Simulation summary

| compound | symmetry | system | theory | full width at half maximum of the emission band at 300 K for electron capture at charge -2 [eV] |
|---|---|---|---|---|
| ordered Ga₀.₂₅Al₀.₇₅N | No. 8 | Al vacancy defect, 2a site at (0.75, 0, 0.08) | r²SCAN with HSE06 band edges | 0.57 |